{"formula": "ZrGe2S5Te", "sg": "Cm, no. 8", "xc": "MACE-MPA-0 (machine-learned potential)", "remark": "doubtful: it includes the strain energy of another functional's geometry", "mixing energy relative to Ge3S5Te and Zr3S5Te in the P31m structure [meV atom⁻¹]": 15.72}